## one HF molecule on free-standing graphene with a divacancy
RPBE-D3(0) on r2SCAN+rVV10 geometries results
remark: r2SCAN+rVV10 missed its lab check on the few such cases measured; bonds of the sheet break open; one such state, which may not be the lowest
energy relative to the free gas (dissociated and chemisorbed): -0.78 eV